At the GGA-PBE level, the (101) surface plane of Mn2BaAs2 (I4/mmm, tetragonal) (7.5-Å-thick slab) (remark: not the ground state) shows a work function Φ of 3.80 eV.